First-principles data

crystal	symmetry	case	experiment	theory	remark	result
(001)-oriented Rh₂MoO₆ surface	P4₂/mnm, No. 136	9.0 Å film	-	LDA	doubtful: it includes the strain energy of another functional's geometry	E_surf 1.9 J/m^2
ScZn2Ga	P4/mmm	neutral Ga vacancy, 32-atom cell	-	LDA	-	mean density of states in a window of roughly ±0.4 eV centred on E_F 0.567 states/eV per atom
Hf₄PdPtNi₂Si₄	Pm, No. 6	-	-	r2SCAN	-	m_e* 0.83 m_e
2H-MoSe₂	-	-	band gap 1.1 eV (2H, indirect, bulk)	HSE06	-	computed widest gap in the density of states around E_F 1.405 eV; computed HOMO-LUMO gap 1.405 eV
Hf₄ZrC₂N₃	C2/m, No. 12	-	-	TM	-	mean density of states in a window of roughly ±0.2 eV centred on E_F 0.233 states/eV per atom
CdSn6ZnO8	Pm	neutral Sn vacancy (site 2 of 6), 32-atom cell	-	r2SCAN	-	mean density of states in a window of roughly ±0.4 eV centred on E_F 0.093 states/eV per atom
Sc₃Ga₃Al₂N₈	P-4, No. 81	neutral V_{Al} (site 1 of 2), 32-atom cell	-	r2SCAN	-	total magnetic moment per cell 1 μB; maximum atom-resolved spin moment 0.190 μB
Sc₂PAs	R-3m, No. 166	Sb_{P}, 1 in 13	-	LDA	-	mean density of states in a window of roughly ±0.4 eV centred on E_F 0.170 states/eV per atom
(110)-oriented AuAg₄ surface	I4/m, No. 87	9.1 Å film	-	WC+SOC	-	mean density of states in a window of roughly ±0.2 eV centred on E_F 0.321 states/eV per atom
Al₆C₃N₂	R-3m, No. 166	P_{C} (4-fold site), 1 in 12	-	r2SCAN	-	a 3.291 Å; length of lattice vector c 40.46 Å; mean dopant–neighbour distance over the 4 closest atoms 2.190 Å; change in average atomic volume 2.647 %
(100)-oriented CoPt₂Cu surface	I4/mmm, No. 139	7.6 Å film	-	vdW-DF-C09	-	mean density of states in a window of roughly ±0.2 eV centred on E_F 1.482 states/eV per atom; degree of spin polarisation around E_F -62.71 %; maximum atom-resolved spin moment 2.062 μB
Cu2Al4AsPSe4	C222	-	-	BEEF-vdW	-	m_e* 0.16 m_e